First-principles data

formula  space group  case  functional  result  measured
ε-In2S3  -  -  r²SCAN  computed electronic band gap 1.01 eV  In2S3 (β, I41/amd): band gap = 2.0 eV (direct)
CePtCuGe2  P4/nmm  -  r2SCAN+rVV10  ρ 9.90 g/cm^3; energy above the lowest-energy combination of other phases 0 meV/atom; cohesive energy Ec 5.32 eV per atom; density of states at the Fermi level 0.45 per eV per atom  -
monoclinic U2C2Se  C2/c  -  r2SCAN+rVV10  G 64 GPa; E 156 GPa  -
Y2WO6  P2/c  (013) surface, on: cation  r²SCAN  E_ads(NH3) on a metal or metalloid ion -1.27 eV  -
(10-10) hexagonal Hf3GeN2 surface  P6_3/mmc  -  RPBE  DFT-RPBE adsorption energy Ead of molecularly adsorbed N2 -0.52 eV  -
monoclinic W2Zn3O9  P2_1/m  -  HSE06, of the electrons alone, at long wavelengths  birefringence 0.028; real part of the refractive index 1.743  -
orthorhombic ZrCs2O3  Cmcm  -  G0W0 with the Bethe-Salpeter equation (from r2SCAN)  G0W0-BSE energy of the first direct exciton 5.25 eV  -
Zn2InPN4  Pmn21  -  r²SCAN  G 89 GPa; E 229 GPa  -